DFT results

When Si3Ge6C (No. 160) is calculated with DFT-PBEsol, the formation energy per atom is 0.24 eV/atom.

We ran DFT-HSE06 on PbTiGeO5 (No. 15) (on the lattice of CaTiGeO5) and found that its average nearest-neighbor distance is 1.847 Å and its average Pb-site bond length (7 nearest neighbors) is 2.521 Å.